Computed values

At the DFT-PBEsol level, HgCd2MgSSe3 (Pm, #6) shows a calculated band gap of 0.47 eV.
According to r²SCAN+D3(BJ)+SOC, Hf2TeSeS8 (P-1, #2) has a calculated band gap of 0.59 eV.
At the DFT-r2SCAN level, BaSrTe2 (P4/mmm) shows a calculated band gap of 2.05 eV.
At the r²SCAN0+SOC level, HfInNaF6 (P312, #149) shows a calculated band gap of 6.18 eV.